Simulation summary

| crystal | case | functional | remark | free holes per dopant |
|---|---|---|---|---|
| BAs (F-43m) with a substitutional carbon concentration of 1.1×10²¹ cm⁻³ (3.12% of the arsenic sublattice) | neutral dopants arranged periodically, fixed undoped r2SCAN cell, without spin-orbit interaction | r2SCAN | not checked against measurements | 1 |